formula  space group  case  theory  remark  result
rhombohedral LaAlO3  -  H_i-H_i pair, charge 0, atom: O with 2 Al at 1.91 Å and 4 La at 2.45 to 3.10 Å, 2.1 Å from the defect  PBEsol ΔSCF on r2SCAN geometries  such values missed their lab check  core-level O 1s binding-energy shift (relative to the perfect crystal) -0.20 eV
a-SiO2 on a-InGaZnO4 (model 2)  -  O atom (bonded to 2 Zn at 1.88 Å and 1 In at 2.09 Å; 2.9 Å from the defect's centre; 1.2 Å into the amorphous InGaZnO4 from the interface) at an O vacancy with added H (charge +1; 0.1 Å into the amorphous SiO2 from the interface) in a stack  r2SCAN ΔSCF on HSE06 geometries  atoms' shifts narrowly missed their lab check; one small model of the interface; includes a wider rearrangement of the stack  core-level O 1s binding-energy shift (relative to the same atom without the defect) 0.26 eV
La2O3(0001) (hexagonal, hydroxylated, 10.0 OH/nm²)  -  surface O atom (bonded to O and 3 La; 2.7 Å below the adsorbate-free surface's top heavy atom) beside reacted F2 (split into 2 × F (on La)), coverage 0.83 per nm²  HSE06 ΔSCF on r2SCAN+rVV10 geometries  its lab check passed, but had no case like this; one of several forms of this termination; the surface is metastable, as it has a lower form; the substrate's O line converged slowly; other products may be lower; a little less sure, as it converged slowly  core-level O 1s binding-energy shift (relative to the substrate's own line) 3.05 eV
amorphous indium gallium oxide with an atomic In:Ga ratio of 1:5  -  O atom (neighbours Ga at 1.95 Å (which has 3 O), Ga at 2.00 Å (5 O), In at 2.10 Å (3 O), In at 2.58 Å (5 O); 2.59 Å from the defect) at an O vacancy holding one H (charge -1; as H on metal; the missing O was bonded to 1 In and 2 Ga; nearest metals In at 1.8 Å, Ga at 2.0 Å, Ga at 2.2 Å, Ga at 3.3 Å and Ga at 3.5 Å)  r2SCAN ΔSCF  not checked against measurements; a learned potential made the glass; metals trap two of the electrons, and in HSE06 such forms are almost never as stable as charge +1; without the cell's charged background, about 0.2 eV higher per unit of positive charge  core-level O 1s binding-energy shift (relative to its element's mean in the defect-free film) -0.21 eV
amorphous indium gallium oxide with an atomic In:Ga ratio of 1:1  -  O atom (of a hydroxyl; neighbours Ga at 1.87 Å (which has 4 O), In at 2.16 Å (5 O); H at 0.996 Å; 1.0 Å from the defect) at interstitial H (charge +1; as a hydroxyl; nearest metals Ga at 2.3 Å, Ga at 2.5 Å, In at 2.7 Å, In at 2.8 Å and Ga at 3.3 Å)  HSE06 ΔSCF on r2SCAN geometries  a learned potential made the glass; includes a lasting rearrangement of the glass; without the cell's charged background, about 0.2 eV higher per unit of positive charge  core-level O 1s binding-energy shift (relative to its element's mean in the defect-free film) 1.37 eV
hexagonal GeO2  -  F_O-Si_Ge pair, charge +1, atom: O with 1 Si at 1.62 Å and 1 Ge at 1.74 Å, 1.6 Å from the defect  PBEsol ΔSCF on r2SCAN geometries  such values missed their lab check  core-level O 1s binding-energy shift (relative to the perfect crystal) 0.63 eV
adsorbate-free Ge(100) with buckled Ge-Ge dimers in a p(2×2) arrangement  -  O atom (bonded to O, and to Ge of the surface; one of 2 alike) of intact adsorbed O3, coverage 0.78 per nm²  HSE06 ΔSCF on r2SCAN+rVV10 geometries  not checked against measurements; at best metastable, as a reacted form is lower; less sure, as electrons probably drifted into a level that the hole pulls down  core-level O 1s binding-energy shift (relative to O bonded to O in gaseous O3) -5.69 eV
Al2O3-on-silicon system with (001) substrate orientation  -  O atom (bonded to 3 Al at 1.82 to 2.15 Å; 4.8 Å from the defect's centre; 6.5 Å into the amorphous Al2O3 from the interface) at an O vacancy (charge 0; 3.8 Å into the amorphous Al2O3 from the interface) in a stack  HSE06 ΔSCF  atoms' shifts narrowly missed their lab check; one small model of the interface; includes a wider rearrangement of the stack; not converged with the cell's size  core-level O 1s binding-energy shift (relative to the same atom without the defect) 1.16 eV
SiO2(101) (α-cristobalite, single SiOH: 4.9 nm⁻²)  -  O atom (in C4H10GaO3; bonded to H and O; donating an H bond to O) of the adsorbed product of the step O-GaEt2* + O3 → O-GaEt(CH2CH2-OOOH)* (earlier: GaEt3 binds at O-H and loses Et as C2H6), coverage 0.61 per nm²  PBEsol ΔSCF on r2SCAN+rVV10 geometries  not checked against measurements; the product may have lower forms; less sure, as electrons probably drifted into a level that the hole pulls down  core-level O 1s binding-energy shift (relative to O bonded to O in gaseous O3) -3.20 eV
In-Ga-Zn oxide (amorphous, 1:4:1 metal atomic ratio)  -  O atom (of a hydroxyl; neighbours Ga at 1.87 Å (which has 4 O), In at 2.37 Å (6 O); H at 0.970 Å; 0.97 Å from the defect) at interstitial H (charge -1; as a hydroxyl; nearest metals Ga at 2.4 Å, In at 2.7 Å, Ga at 3.0 Å, Ga at 3.3 Å and Ga at 3.4 Å)  HSE06 ΔSCF on r2SCAN geometries  a learned potential made the glass; metals trap two of the electrons, and in HSE06 such forms are almost never as stable as charge +1; includes a lasting rearrangement of the glass; without the cell's charged background, about 0.2 eV higher per unit of positive charge  core-level O 1s binding-energy shift (relative to its element's mean in the defect-free film) 1.30 eV
a-HfO2 on monolayer WS2  -  O atom (bonded to 4 Hf at 2.02 to 2.71 Å; 2.3 Å from the defect's centre; 4.8 Å into the amorphous HfO2 from the interface) at an O vacancy (charge 0; 5.2 Å into the amorphous HfO2 from the interface) in a stack  PBEsol ΔSCF on HSE06+D3(BJ) geometries  atoms' shifts narrowly missed their lab check; one small model of the interface  core-level O 1s binding-energy shift (relative to the same atom without the defect) 0.06 eV; initial-state part of the O 1s shift (relative to the same atom without the defect) 0.16 eV; final-state (screening) part of the O 1s shift (relative to the same atom without the defect) -0.10 eV
am-HfO2 with a surface OH concentration of 6.7 per nm²  -  O atom (bonded to H and Si, and to Hf of the surface; donating an H bond to O) of intact adsorbed SiMe3(OH), coverage 0.84 per nm²  r2SCAN ΔSCF on r2SCAN+rVV10 geometries  not checked against measurements; one small patch, and a learned potential made the glass  core-level O 1s binding-energy shift (relative to O bonded to H and Si in gaseous SiMe3(OH)) -1.24 eV; initial-state part of the O 1s shift (relative to O bonded to H and Si in gaseous SiMe3(OH)) 0.50 eV; final-state (screening) part of the O 1s shift (relative to O bonded to H and Si in gaseous SiMe3(OH)) -1.74 eV
bare (0001) face of beta-Si3N4  -  O atom (bonded to H and C; donating an H bond to N) of intact adsorbed HCOOH, coverage 0.67 per nm²  r2SCAN ΔSCF on r2SCAN+rVV10 geometries  not checked against measurements; the surface is metastable, as it has a lower form; at best metastable, as a reacted form is lower  core-level O 1s binding-energy shift (relative to O bonded to H and C in gaseous HCOOH) -2.77 eV; initial-state part of the O 1s shift (relative to O bonded to H and C in gaseous HCOOH) -1.04 eV; final-state (screening) part of the O 1s shift (relative to O bonded to H and C in gaseous HCOOH) -1.73 eV
SiO2-on-silicon system with (110) substrate orientation  -  O atom (bonded to 1 Si at 1.60 Å and 1 P at 1.61 Å with an angle of 146°; bonded to the added P; 2.9 Å into the amorphous SiO2 from the interface) at a Si dangling bond (backed by three O) with P in place of the Si (charge 0; 4.3 Å into the amorphous SiO2 from the interface) in a stack  HSE06 ΔSCF  atoms' shifts narrowly missed their lab check; one small model of the interface  core-level O 1s binding-energy shift (relative to the same atom without the defect) -0.01 eV
Al2O3 on (0001) GaN  -  O atom (bonded to 1 H at 0.97 Å and 2 Al at 1.81 to 2.01 Å; bonded to the added H; 2.9 Å into the amorphous Al2O3 from the interface at the Ga face (0001) of GaN) at interstitial H (charge +1; 2.6 Å into the amorphous Al2O3 from the interface at the Ga face (0001) of GaN) in a stack  HSE06 ΔSCF  atoms' shifts narrowly missed their lab check; one small model of the interface; the glass has partly ordered  core-level O 1s binding-energy shift (relative to the mean line inside the amorphous Al2O3 without the defect) 1.95 eV
Al2O3 on SiO2 (both amorphous)  -  O atom (bonded to 1 H at 0.96 Å and 1 Si at 1.61 Å with an angle of 117°; bonded to the added H; 1.8 Å into the amorphous SiO2 from the interface) at interstitial H (charge +1; 2.3 Å into the amorphous SiO2 from the interface) in a stack  r2SCAN ΔSCF on HSE06 geometries  atoms' shifts narrowly missed their lab check; one small model of the interface; includes a wider rearrangement of the stack; includes this model's interface dipole  core-level O 1s binding-energy shift (relative to the mean line inside the amorphous Al2O3 without the defect) 0.94 eV
In-Ga-Zn oxide (amorphous, 5:1:3 metal atomic ratio)  -  O atom (neighbours Zn at 2.03 Å (which has 5 O), Zn at 2.06 Å (5 O), In at 2.08 Å (5 O), In at 2.32 Å (5 O)), defect-free, quenched sample 6  LAK ΔSCF on r2SCAN geometries  not checked against measurements; a learned potential made the glass  core-level O 1s binding-energy shift (relative to its element's mean in the defect-free film) -0.27 eV
hydroxylated α-Al2O3(0001), with 15.3 bridging OH per nm²  -  O atom (in a molecule with no bond to the surface; bonded to H and O; accepting an H bond from O, donating an H bond to O) of intact adsorbed H2O2, coverage 0.73 per nm²  HSE06 ΔSCF on r2SCAN+rVV10 geometries  not checked against measurements; less sure, as electrons probably drifted into a level that the hole pulls down  core-level O 1s binding-energy shift (relative to O bonded to H and O in gaseous H2O2) -2.66 eV
amorphous In-Ga oxide (In:Ga = 3:1)  -  O atom (of a hydroxyl; neighbours In at 2.13 Å (which has 6 O), Ga at 2.20 Å (5 O), In at 2.25 Å (6 O); H at 0.974 Å; 0.97 Å from the defect) at interstitial H (charge +1; as a hydroxyl; nearest metals Ga at 2.2 Å, In at 2.6 Å, In at 2.6 Å, In at 2.7 Å and In at 2.7 Å)  LAK ΔSCF on r2SCAN geometries  a learned potential made the glass; without the cell's charged background, about 0.2 eV higher per unit of positive charge  core-level O 1s binding-energy shift (relative to its element's mean in the defect-free film) 1.94 eV
amorphous HfO2 between Ti3AlC(001) electrodes  -  O atom (bonded to 1 Ti at 1.98 Å and 2 Hf at 2.02 to 2.06 Å; 4.1 Å from the defect's centre; 2.0 Å into the amorphous HfO2 from the electrode's outer plane) at O on C's site (2.0 Å into the electrode from the electrode's outer plane) in a stack  PBEsol ΔSCF on r2SCAN geometries  atoms' shifts narrowly missed their lab check; one small model of the interface; the stack's own moments are left out  core-level O 1s binding-energy shift (relative to the same atom without the defect) 0.08 eV; initial-state part of the O 1s shift (relative to the same atom without the defect) 0.11 eV; final-state (screening) part of the O 1s shift (relative to the same atom without the defect) -0.03 eV
ordered Hf0.5Zr0.5O2  No. 7  W_Hf-Vac_O pair, polar orthorhombic phase, Hf and Zr in alternate (001) planes, charge +2, on the O site with 2 Hf at 2.13 to 2.25 Å and 2 Zr at 2.13 to 2.26 Å, atom: O with 1 W at 1.85 Å, 1 Hf at 2.27 Å and 1 Zr at 2.29 Å, 1.9 Å from the defect  r2SCAN ΔSCF  such values missed their lab check; the ground state's spin is unsure  core-level O 1s binding-energy shift (relative to the same site in the perfect crystal) 1.02 eV; core-level O 1s binding-energy shift (relative to the mean over O's sites in the perfect crystal) 0.80 eV; initial-state part of the O 1s shift (relative to the same site in the perfect crystal) 1.42 eV; final-state (screening) part of the O 1s shift (relative to the same site in the perfect crystal) -0.40 eV
amorphous indium zinc oxide with an atomic In:Zn ratio of 2:1  -  O atom (of a hydroxyl; neighbours Zn at 1.98 Å (which has 4 O), In at 2.09 Å (5 O), In at 2.52 Å (6 O); H at 0.977 Å; 0.98 Å from the defect) at interstitial H (charge -1; as a hydroxyl; nearest metals In at 2.4 Å, In at 2.5 Å, In at 2.6 Å, Zn at 2.6 Å and In at 2.9 Å)  r2SCAN ΔSCF  a learned potential made the glass; the structure isn't a minimum in HSE06; it may ionize in a larger cell; metals trap two of the electrons, and in HSE06 such forms are almost never as stable as charge +1; includes a lasting rearrangement of the glass; without the cell's charged background, about 0.2 eV higher per unit of positive charge  core-level O 1s binding-energy shift (relative to its element's mean in the defect-free film) 1.34 eV
amorphous gallium zinc oxide with an atomic Ga:Zn ratio of 2:1  -  O atom (neighbours Ga at 1.85 Å (which has 5 O), Zn at 1.88 Å (4 O), Zn at 1.95 Å (4 O)), defect-free, quenched sample 7  r2SCAN ΔSCF  not checked against measurements; a learned potential made the glass  core-level O 1s binding-energy shift (relative to its element's mean in the defect-free film) -0.82 eV
amorphous In-Ga-Zn oxide (In:Ga:Zn = 3:2:1)  -  O atom (of those within 4 Å) whose 1s level changes most at interstitial H (charge -1)  HSE06 ΔSCF on r2SCAN geometries  not checked against measurements; a learned potential made the glass; without the cell's charged background, about 0.2 eV higher per unit of positive charge; some sites aren't minima in HSE06; some sites include a lasting rearrangement of the glass; most sites probably have a lower form  core-level O 1s binding-energy shift (relative to its element's mean in the defect-free film, mean over 32 sites) -0.23 eV; core-level O 1s binding-energy shift (relative to its element's mean in the defect-free film, lowest of 32 sites) -0.90 eV; core-level O 1s binding-energy shift (relative to its element's mean in the defect-free film, highest of 32 sites) 0.79 eV; core-level O 1s binding-energy shift (relative to its element's mean in the defect-free film, mean over the 7 sites where it's bonded to 2 In and 1 Ga) -0.21 eV; core-level O 1s binding-energy shift (relative to its element's mean in the defect-free film, mean over the 5 sites where it's bonded to 2 In and 2 Ga) -0.04 eV; core-level O 1s binding-energy shift (relative to its element's mean in the defect-free film, mean over the 6 sites where it's bonded to 3 In and 1 Zn) -0.44 eV